First-principles data

YAgTa2Te6 (space group P-1) by r2SCAN+rVV10 → atomic volume 28 A^3/atom
hexagonal Nb2Mn3Al (space group P63/mmc, #194), (0001) facet by r²SCAN → E_surf 2.2 J/m²
cubic CuTa2Se4 (space group F-43m, #216) by r2SCAN+rVV10 → atomic volume 21 A^3/atom
Ca2AuRuO6 (space group Imma) by LAK → formation energy per atom -1.9 eV atom⁻¹
monoclinic CaSn(CO3)2 (space group P21, #4) by r2SCAN+rVV10 → calculated electronic band gap 4.3 eV
trigonal TiAlSi2C3N (space group P3m1, #156) by r²SCAN → bulk modulus B 224 GPa
trigonal lithium hexafluorosilicate (space group P321, #150) by HSE06 → calculated electronic band gap 11.0 eV
tetragonal Li2NiRh5B2 (space group P4/mbm, #127), (110) facet by r²SCAN → work function 4.2 eV